Computed values

Calculations on diffusion of the As interstitial or interstitialcy along the Σ5 (210)[001] symmetric tilt grain boundary in diamond-cubic Si (charge state 0) with DFT (r2SCAN) (remark: not checked against measurements) yield a migration barrier Em, [001] direction of 0.92 eV, a migration barrier Em, [12̄0] direction of 1.69 eV, a minimum migration barrier over directions, relative to the bulk value of 0.76 eV and a migration barrier in the easiest direction minus the bulk's, plus the segregation energy of -1.01 eV.